Simulation summary

biaxially strained (+3.0%) clean Si(001)-(2×1), reaction SiH2Cl2(g) → SiH2Cl* + Cl* (dissociative adsorption; the two halves go to facing atoms of two dimer rows) at whichever two nearby dimer atoms give the lowest path (bare Si and bare Si), cell cross-section 2.51 nm² parallel to the surface
functional: transition-state theory on RPBE//r²SCAN+rVV10
remark: r2SCAN+rVV10 missed its lab check on barriers; a bare dimer is flat rather than buckled in some state; a barrierless path may exist; on this stretched face a flat dimer may be lower
log10 r (r in s⁻¹ per free site), from the gas phase at 1 Torr and 400 °C: -2.6
log10 r (r in s⁻¹ per free site), from the gas phase at 1 Torr and 600 °C: -1.5
log10 r (r in s⁻¹ per free site), from the gas phase at 1 Torr and 800 °C: -0.9
log10 r (r in s⁻¹ per free site), from the gas phase at 1 Torr and 1000 °C: -0.4

amorphous SiO2 with 4.1 F per nm², etch step (*O)2SiF2 + CF4(g) → (*O)SiF3 + *OCF3 (CF4 breaking the Si-O back bond), at the Si that starts bonded to F at 1.56, F at 1.58, O at 1.60 and O at 1.61 Å, whose 1.61 Å bond breaks, 1.45 nm² cell
functional: transition-state theory on r²SCAN+rVV10
remark: this method missed its lab check on barriers; one patch of a glass that a learned potential made; one site of one small amorphous model; the surface is metastable, as it has a lower form
log₁₀ of the barrier-crossing rate (s⁻¹ per free site) from the gas phase at 25 °C and 1 Torr: -46.7
log₁₀ of the barrier-crossing rate (s⁻¹ per free site) from the gas phase at 250 °C and 1 Torr: -25.8
log₁₀ of the barrier-crossing rate (s⁻¹ per free site) from the gas phase at 600 °C and 1 Torr: -14.5
log10 k (k in s⁻¹, reaction from the adsorbed state, 25 °C): -41.5
log10 k (k in s⁻¹, reaction from the adsorbed state, 250 °C): -18.7
log10 k (k in s⁻¹, reaction from the adsorbed state, 600 °C): -6.5